Computed values

Q: What does DFT (LDA) give for Mg2Cd4S3Se3 (P3m1) ((0001) plane strained biaxially by +1%)?
A: The energy difference ΔE with respect to the unstrained lattice is 1.545 meV per atom and the mean in-plane stress σ∥ (positive = tensile) is 0.891 GPa.